| Crystal | Space group | System | Method | Remark | Result |
|---|---|---|---|---|---|
| Ni2Nb3 | I4/mmm, No. 139 | neutral missing Ni atom (VNi), in the niobium-rich limit, using a cell of 25 atoms | MACE-MPA-0 (machine-learned potential) | - | defect formation enthalpy ΔHf 1.38 eV |
| Ni6Nb5Ti | Immm, No. 71 | - | BEEF-vdW | doubtful: it includes the strain energy of another functional's geometry | ΔHf -0.18 eV atom⁻¹ |
| powellite (calcium molybdate) | - | Ni substituting for Mo (NiMo), site fraction 1/4 | r2SCAN meta-GGA | - | lattice parameter a 5.220 Å; c lattice constant 11.47 Å; mean distance between the dopant and its 4 nearest neighbours 1.736 Å; relative change in volume per atom 0.067 % |
| Ga7AlIn4P6As6 | P1, No. 1 | - | PET-OMAD-S+D3(BJ) (machine-learned potential) | - | bulk modulus B 72 GPa |
| In5Al3As8 | Cm | neutral As vacancy (site 3 of 8), 32-atom cell, from the pure elements | PET-OMat-S (machine-learned potential) | - | defect formation enthalpy ΔHf 1.87 eV |
| Ca2AgO6I | R3 | neutral Ca vacancy (site 2 of 2), 30-atom cell | LC-ωPBE | - | calculated HOMO-LUMO gap 3.742 eV; net spin magnetisation per cell 2 μB; largest local magnetic moment (spin contribution) 0.429 μB |
| K2LiGaAs2 | Cmce | - | r2SCAN+rVV10+SOC | - | calculated energy band gap 1.29 eV |
| Cu4Ag5 | C2/m, No. 12 | Mg substituting for Ag (MgAg) (site 2 of 3), site fraction 1/20 | r2SCAN+rVV10 | doubtful: it includes the strain energy of another functional's geometry | substitutional energy -0.46 eV |